{"formula": "amorphous In-Zn oxide (In:Zn = 1:5)", "case": "Zn atom (bonded to 4 O; 3.19 Å from the defect) at interstitial H (charge +1; as a hydroxyl; nearest metals Zn at 2.2 Å, Zn at 2.3 Å, Zn at 2.5 Å, Zn at 2.8 Å and Zn at 2.9 Å)", "xc": "r2SCAN", "remark": "not checked against measurements; a learned potential made the glass; without the cell's charged background, about 0.2 eV higher per unit of positive charge; with the core hole its sign may differ", "Zn 1s binding energy shift in the initial-state approximation, relative to the Zn mean in the pristine film [eV]": -0.20, "Zn 1s binding energy shift in the initial-state approximation, relative to the same atom without the defect [eV]": -0.05}
{"formula": "antiferrodistortive SrTiO3", "case": "Ni-for-Ti substitution (NiTi), charge -1, spin 1/2, about C1 symmetry, nucleus: O with 1 Ni at 1.91 Å, 1 Ti at 1.99 Å and 4 Sr at 2.62 to 2.80 Å, 1.91 Å from the atom with the most spin", "xc": "HSE06", "remark": "some of the distortion may be the host's own", "¹⁷O A_iso [MHz]": -10.9, "anisotropic part b of the ¹⁷O hyperfine interaction (A∥ = a_iso + 2b) [MHz]": 3.57, "nuclear quadrupole coupling constant of ¹⁷O [MHz]": -6.31, "electric field gradient asymmetry parameter": 0.05, "spin density integrated over the atom's Voronoi cell [electrons]": -0.031, "local s-channel spin population (PAW-sphere projection) [electrons]": 0.001}
{"formula": "the reaction CHOH* → HCO* + H* on Rh(100)", "xc": "RPBE//rev-vdW-DF2", "remark": "further bonds break past the saddle", "transition-state energy relative to the adsorbed reactant [eV]": 0.61}
{"formula": "wurtzite AlN", "case": "vacancy on the N sublattice paired with a Ga-for-Al substitution (VN–GaAl), charge 0, spin 1/2, about C1 symmetry, nucleus: N with 4 Al at 1.87 to 1.89 Å, 4.44 Å from the atom with the most spin", "xc": "r2SCAN on HSE06 geometries", "CQ(¹⁴N) [MHz]": 0.17, "spin density integrated over the atom's Voronoi cell [electrons]": 0.042}
{"formula": "a shorted capacitor of polar (Pca21) ZrO2 (111) between Ru(0001) electrodes", "case": "6 cation planes thick, hcp Ru strained to fit the film, abrupt single-domain model, polarization counted from cubic fluorite, polarized from bottom to top, with one O vacancy just under cation plane 3 from the bottom (by its place in the cubic fluorite), on a site that is threefold in the bulk, one per 46 Å², neutral cell", "xc": "r2SCAN+rVV10", "remark": "not checked against measurements", "electrons transferred from defect to bottom-electrode atoms (Bader)": 0.43, "net electrons gained by the top electrode's host atoms from the defect (QTAIM)": 0.21}
{"formula": "amorphous mixed oxide of indium, gallium and zinc in the atomic proportions 1:4:1", "case": "Zn atom (neighbours O at 1.95, 1.97, 2.03 and 2.07 Å; nearest metal Zn at 2.93 Å; 5.41 Å from the defect) at an O vacancy holding one H (charge 0; as H on metal; the missing O was bonded to 1 In and 2 Ga; nearest metals Ga at 1.7 Å, In at 2.2 Å, Ga at 2.9 Å, Ga at 3.2 Å and Ga at 3.6 Å)", "xc": "LAK on r2SCAN geometries", "remark": "a learned potential made the glass; it may ionize in a larger cell; this form is never the stable one in HSE06", "l = 0 component of the spin population in the atom's PAW augmentation sphere [electrons]": 0.005, "p-electron spin moment of the atom within its PAW sphere [electrons]": 0.005, "d contribution to the atomic spin moment inside the PAW sphere [electrons]": 0.007}
{"formula": "monoclinic (P21/c) ZrO2 with Sc on 6.25% of the cation sites and Cl on 3.12% of the anion sites", "case": "stress-free, one quasi-random Zr30Sc2O62Cl2 cell", "xc": "LDA", "mean static dielectric constant at fixed strain": 19.9, "smallest eigenvalue of the static εr tensor at zero strain change": 16.6, "intermediate principal value of the clamped static dielectric tensor": 20.8, "highest principal static relative permittivity at constant strain": 22.4}
{"formula": "ruthenium(0001) carrying a quarter monolayer of oxygen in hcp hollows, (2×2)", "case": "band of the antisymmetric C-H stretch of CH3 bonded to Al and Ru (one mode per cell) at the reacting site after the step AlMe3 → AlMe2* + Me*, 1.0 nm² cell", "xc": "rev-vdW-DF2", "remark": "not checked against measurements; the product may have lower forms", "absolute IR intensity A per cell (E-field perpendicular to the surface) [km/mol]": 0.0}
{"formula": "Ga-Zn-O in the amorphous phase (Ga:Zn at. ratio 2:1)", "case": "O atom (of a hydroxyl; neighbours Zn at 1.91 Å (which has 4 O), Ga at 2.03 Å (5 O); H at 0.974 Å; 0.97 Å from the defect) at interstitial H (charge +1; as a hydroxyl; nearest metals Zn at 2.4 Å, Zn at 2.5 Å, Ga at 2.6 Å, Zn at 2.7 Å and Ga at 3.0 Å)", "xc": "r2SCAN", "remark": "not checked against measurements; a learned potential made the glass; includes a lasting rearrangement of the glass; without the cell's charged background, about 0.2 eV higher per unit of positive charge; with the core hole its sign may differ", "O 1s binding energy shift in the initial-state approximation, relative to the O mean in the pristine film [eV]": 0.41, "O 1s binding energy shift in the initial-state approximation, relative to the same atom without the defect [eV]": 0.89}
{"formula": "Cu-for-Sc substitution at the CSL interface of Al3Sc(111) and WC-type TaN(0001) (Ta-terminated)", "case": "one solute atom per 0.87 nm², matched at 1:4 surface cells, rotated by 0°, TaN strained by -1.6% and -1.6%", "xc": "RPBE", "remark": "not checked against measurements; an idealized interface, with no sites tried inside the TaN", "solute segregation energy to the energetically preferred site from a substitutional site in bulk Al3Sc (negative if bound) [eV]": -0.46}
{"formula": "ZrO2:Ce (Pca2₁, Ce on 12.5% of cation sites)", "case": "(001) film at -2% biaxial strain, one quasi-random Zr28Ce4O64 cell, uniform polarization reversal with the polar and spacer layers swapping roles", "xc": "PBEsol", "remark": "not checked against measurements", "energy barrier for polarization reversal [meV per formula unit]": 19.9, "energy difference between the reversed and initial states at fixed dopant positions [meV per formula unit]": 6.4, "spontaneous polarisation along c, taken as half the switched charge [μC/cm2]": 52.4}
{"formula": "Al2O3 on (001) silicon", "case": "O vacancy (charge 0; 6.7 Å into the amorphous Al2O3 from the interface; nearest its centre are Al at 1.6 Å, Al at 1.6 Å and O at 2.4 Å) in a stack", "xc": "PBEsol on HSE06 geometries", "remark": "atoms' shifts narrowly missed their lab check; one small model of the interface; includes a wider rearrangement of the stack", "initial-state contribution to the defect-induced Al 2p binding-energy shift of an atom 2.7 Å from the defect's center [eV]": 0.45, "defect-induced ΔEB(O 1s) (initial state, averaged over 2 atoms 2.8 Å from the defect center) [eV]": -0.30, "defect-induced O 1s XPS binding energy shift in the initial-state approximation for the one atom of the lower-valued of 2 types located 2.9 Å from the center of the defect [eV]": -0.47, "defect-induced initial-state O 1s binding-energy shift for one atom 2.9 Å from the defect center (higher-valued of 2 site types at that distance) [eV]": -0.32, "initial-state contribution to the defect-induced Al 2p binding-energy shift of an atom 2.9 Å from the defect's center [eV]": -0.04, "initial-state contribution to the defect-induced O 1s binding-energy shift of an atom 3.0 Å from the defect's center [eV]": 1.00}
{"formula": "N on O's site near the interface of amorphous Al2O3 on amorphous InGaZnO4", "case": "5.2 Å into the amorphous Al2O3 from interface 2, at a site bonded to 3 Al", "xc": "HSE06", "remark": "one site in one model; this method missed its lab check", "14N isotropic hyperfine interaction at the main spin-bearing atom, charge state +2 [MHz]": 29.2}
{"formula": "a shorted capacitor of polar (Pca21) Hf0.5Zr0.5O2 (001) between Mo(110) electrodes", "case": "8 cation planes thick, ordered alloy, bcc Mo strained to fit the film, abrupt single-domain model, polarization counted from cubic fluorite, with Ta in place of the metal of the electrode's first plane at its top interface, polarized toward the top interface", "xc": "r2SCAN+rVV10", "remark": "not checked against measurements", "electric field across the film thickness (negative when opposing the polarisation) [MV/cm]": -2.0}
{"formula": "the gas-phase oxidative addition Cu(acac) + SiH4 → CuH(SiH3)(acac)", "case": "acac: acetylacetonate", "xc": "PBE0-D3(BJ) on a saddle from the learned potential OrbMol-v2", "remark": "not checked against measurements; DFT didn't confirm this saddle", "electronic energy of the step 1 of 2 transition state on the triplet surface relative to separated reactants [kJ/mol]": 195.1, "electronic energy of the step 2 of 2 transition state on the triplet surface relative to separated reactants [kJ/mol]": 239.3}
{"formula": "gaseous ZrMeCl3", "case": "name: trichloro(methyl)zirconium", "xc": "binary-encounter-Bethe (BEB) theory on G0W0 levels//ωB97X-D3(BJ)", "remark": "not checked against measurements", "total electron-impact ionization cross section at 100 eV [Å²]": 16.9, "total electron-impact ionization cross section at 200 eV [Å²]": 13.1, "total electron-impact ionization cross section at 500 eV [Å²]": 7.54, "total electron-impact ionization cross section at 1000 eV [Å²]": 4.53}
{"formula": "Si on Ga's site with added H near the interface of Al2SiO5 on GaN(0001)", "case": "3.5 Å into the GaN from interface 1, the Ga face, (0001), of GaN against Al2SiO5", "xc": "HSE06", "remark": "one site in one model; not checked against measurements", "energy cost of removing the bound H as a free atom with EF at the conduction band edge of GaN [eV]": 1.13}
{"formula": "bare θ-TaN(0001), ending in Ta", "case": "ordered monolayer of the carboxylic acid C11H5F17O2 (R-COOH → RCOO* + ½ H2, R = 1H,1H,2H,2H-perfluorodecyl), 3.36 molecules per nm², 1 per cell", "xc": "BEEF-vdW on rev-vdW-DF2 geometries", "remark": "this kind of calculation missed its lab check; such changes were mostly too negative; a carboxylate has bent over, and binds through its carbon too", "work function change upon coating [eV]": -0.38}
{"formula": "one Ni adatom on strained Cu(100) (εxx = εyy = +3%)", "xc": "RPBE", "remark": "the same calculation in r2SCAN+rVV10 missed its lab check on metal adatoms", "adatom adsorption energy E_ads (gas-phase atom as zero, negative if bound) [eV]": -3.003}
{"formula": "2H-MoS2", "case": "Re-for-Mo substitution paired with a N-for-S substitution (ReMo–NS), 2H polytype, at the measured lattice, charge 0, atom: Re with 1 N at 2.02 Å and 5 S at 2.39 to 2.40 Å, part of the defect", "xc": "r2SCAN", "ground-state q_Bader(Re) [e]": 1.13}
{"formula": "hydroxylated wurtzite ZnO(10-10) slab with surface densities of 3.0 terminal OH, 3.0 bridging OH and 3.0 H2O per nm²", "case": "surface O atom (bonded to H and Zn, and to Al of the adsorbate; 0.2 Å above the adsorbate-free surface's top heavy atom) beside the adsorbed product of the step O-H* + AlMe2(OiPr) → O-AlMe(OiPr)* + CH4, coverage 0.75 per nm²", "xc": "PBEsol ΔSCF on r2SCAN+rVV10 geometries", "remark": "its lab check passed, but had no case like this; the product may have lower forms", "O 1s binding energy (referenced to the vacuum level of the adsorbate-free surface, calibrated to one measured line) [eV]": 537.20, "O 1s binding energy shift relative to the substrate peak [eV]": 2.15}
{"formula": "amorphous-phase In2O3", "case": "O atom (bonded to 4 In; 3.08 Å from the defect) at interstitial H (charge +1; as a hydroxyl; nearest metals In at 2.5 Å, In at 2.6 Å, In at 2.7 Å, In at 2.8 Å and In at 2.9 Å)", "xc": "r2SCAN", "remark": "such values missed their lab check; a learned potential made the glass", "oxygen-17 quadrupolar coupling C_Q [MHz]": 1.51, "quadrupolar asymmetry parameter ηQ": 0.61}
{"formula": "reaction ZrCp2Cl2* → ZrCp2Cl* + Cl* on Al-terminated D023-ZrAl3(110)", "xc": "r2SCAN+rVV10//rev-vdW-DF2", "remark": "this method puts whole depositions too far uphill", "reaction energy for separately adsorbed reactants and products [eV]": -0.48}
{"formula": "In-Zn-O in the amorphous phase (In:Zn at. ratio 2:1)", "case": "In atom (bonded to 5 O at 2.07 to 2.22 Å), defect-free, quenched sample 5", "xc": "LAK on r2SCAN geometries", "remark": "such values missed their lab check, which had only other elements; a learned potential made the glass; the sign means little, as η is near 1", "¹¹⁵In NQCC (C_Q) [MHz]": 106}